DFT results

pyrochlore Zr2La2O7 by DFT (PBEsol) -> calculated band gap 3.86 eV
Co10B4CTe in I422, tetragonal, -3% biaxial (001) strain at constant perpendicular cell length by DFT (PBE) -> calculated band gap 0.00 eV